DFT results

compound	system	functional	remark	maximum ALD window temperature in a 50–400 °C scan [°C]
thermal ALD of Ru on Ru(0001) from Ru(PhEt)(chd), then O2, then CH3OH	doses: 10 Pa for 2 s then 100 Pa for 10 s then 100 Pa for 10 s, with 5 s purges, PhEt: ethylbenzene, chd: 1,3-cyclohexadiene	a mean-field microkinetic model on rev-vdW-DF2 (worse than guessing on published processes)	this model missed its lab check; the model has no sink for the precursor's carbon, so any that stays limits growth; no sign that the precursor is stable; rests on which adsorbates are assumed to crowd each other; the precursor may go on decomposing, so the real window may end far lower; the film may be impure	400
thermal ALD of Rh on Rh(111) from Rh(acac)(CO)2, then O2, then H2	doses: 10 Pa for 2 s then 100 Pa for 10 s then 100 Pa for 10 s, with 5 s purges, acac: acetylacetonate	a mean-field microkinetic model on r²SCAN+rVV10//rev-vdW-DF2 (worse than guessing on published processes)	this model missed its lab check; the model has no sink for the precursor's carbon, so any that stays limits growth; no sign that the precursor is stable; the slab's lower magnetic state isn't used	325
IrH(CO)4/O2 thermal ALD process for Ir on Ir(111)	doses: 10 Pa for 2 s then 100 Pa for 10 s, with 5 s purges	a mean-field microkinetic model on optB88-vdW//rev-vdW-DF2 (worse than guessing on published processes)	this model missed its lab check; the model has no sink for the precursor's carbon, so any that stays limits growth; no sign that the precursor is stable	75
thermal ALD of Mo on Mo(110) from MoH2(EtCp)2, then O2, then CH3OH	doses: 10 Pa for 2 s then 100 Pa for 10 s then 100 Pa for 10 s, with 5 s purges	a mean-field microkinetic model on rev-vdW-DF2 (worse than guessing on published processes)	this model missed its lab check; the precursor already loosens a ligand as it lands; the model has no sink for the precursor's carbon, so any that stays limits growth; no sign that the precursor is stable; saturation is unsure, as dense layers rebuild the surface; rests on which adsorbates are assumed to crowd each other; the precursor may go on decomposing, so the real window may end far lower; the film may be impure	400